First-principles data

Within GGA-PBE, a (110)-oriented cubic sodium silver oxide NaAgO surface [F-43m] (10.1 Å film) is found to have a mean NN distance of 2.268 Å, a slab thickness between the outermost nuclei of 8.321 Å and a shortest interatomic distance d_min of 2.100 Å.

Within HSE06@PBE, a sheet of Hg2GeO4 [Fddd] (1 layer) is found to have a calculated minimum direct energy gap of 4.348 eV.